DFT results

Al(CH3)F2 adsorbed on Al-terminated D023-ZrAl3(110)
functional: RPBE//rev-vdW-DF2
remark: the same calculation in rev-vdW-DF2 missed its lab check on binding energies
free energy of adsorption with harmonic vibrational contributions at 200 °C and 10 Pa: -0.02 eV
free energy of adsorption with harmonic vibrational contributions at 300 °C and 10 Pa: 0.25 eV
free energy of adsorption with harmonic vibrational contributions at 400 °C and 10 Pa: 0.51 eV

CH2CNH adsorbed on Al/Ru-terminated RuAl(110)
functional: rev-vdW-DF2
remark: this method missed its lab check on binding energies
free energy of adsorption with harmonic vibrational contributions at 200 °C and 10 Pa: -1.19 eV
free energy of adsorption with harmonic vibrational contributions at 300 °C and 10 Pa: -0.91 eV
free energy of adsorption with harmonic vibrational contributions at 400 °C and 10 Pa: -0.62 eV